Crystal & System & Functional & Remark & Segregation energy from a substitutional site in bulk RuAl (negative if bound) [eV] \\
\hline
Si substituting for Al at the Σ5 (310)[001] symmetric tilt grain boundary in CsCl-type RuAl & substituting on the most compressed Al site, one solute atom per 0.84 nm² & r²SCAN & not checked against measurements & -0.24 \\